Computed values

crystal; space group; system; method; remark; result
Zr3Ge3N8; R3; +2% biaxial strain in the (0001) plane; PET-MAD-S 1.6 (machine-learned potential); -; "strain energy per atom 6.245 meV atom⁻¹; avg. in-plane stress (+ = tension) 3.180 GPa"
WMo3S3Se5; P3m1, trigonal; +2.4% equibiaxial strain in (0001); PET-OMAD-S+D3(BJ) (machine-learned potential); -; "strain energy per atom 16.15 meV atom⁻¹; avg. in-plane stress (+ = tension) 5.796 GPa"
Sr3Ca3Au2ZnHg; Amm2, orthorhombic; +1.2% equibiaxial strain in (001); PBEsol; -; "strain energy per atom 1.544 meV atom⁻¹; avg. in-plane stress (+ = tension) 0.669 GPa"
PbSn4S5; I4/mmm; -1% uniaxial strain along [110]; MACE-MPA-0 (machine-learned potential); -; "strain energy per atom 0.892 meV atom⁻¹; uniaxial stress (+ tensile, − compressive) -1.130 GPa"
CdZn3O4; P3m1, trigonal; +0.75% equibiaxial strain in (0001); MACE-MPA-0 (machine-learned potential); -; "strain energy per atom 0.783 meV atom⁻¹; avg. in-plane stress (+ = tension) 1.228 GPa"
Pb2MgSSe2; Immm, orthorhombic; +2% equibiaxial strain in (010); MACE-MPA-0 (machine-learned potential); -; "strain energy per atom 7.363 meV atom⁻¹; avg. in-plane stress (+ = tension) 2.116 GPa"
InGaN2; P3m1, trigonal; +0.5% equibiaxial strain in (10-10); PBE; -; "strain energy per atom 0.536 meV atom⁻¹; avg. in-plane stress (+ = tension) 1.347 GPa"
BaSrZr2O6; Amm2, orthorhombic; under uniaxial strain of +1.2% in the [001] direction; r2SCAN; -; "strain energy per atom 1.364 meV atom⁻¹; uniaxial stress (+ tensile, − compressive) 2.482 GPa"
L12 Fe3Pt; Pm-3m; +2% uniaxial strain along [001]; MEAM (force field); -; "strain energy per atom 1.335 meV atom⁻¹; uniaxial stress (+ tensile, − compressive) 1.784 GPa"
ytterbium(II) hydride; Pnma, orthorhombic; under uniaxial strain of +1% in the [100] direction; PBEsol; 4f levels left out; "strain energy per atom 0.199 meV atom⁻¹; uniaxial stress (+ tensile, − compressive) 0.720 GPa"
TaMoC2; R-3m, rhombohedral; +3.6% equibiaxial strain in (10-10); r2SCAN; doubtful: it includes the strain energy of another functional's geometry; strain energy per atom 36.87 meV atom⁻¹
lanthanum(III) oxide; P-3m1, trigonal; +1.2% equibiaxial strain in (10-10); LDA; -; "strain energy per atom 1.702 meV atom⁻¹; avg. in-plane stress (+ = tension) 1.571 GPa"